First-principles data

| crystal | symmetry | theory | remark | result |
|---|---|---|---|---|
| Co$_{2}$CeBaO$_{6}$ | P4/mmm, no. 123 | r²SCAN | doubtful | magnetization M 0.32 Bohr magnetons per atom |
| Hf4Co2Cu | R-3m | WC | - | E$_{form}$ -0.17 eV/atom |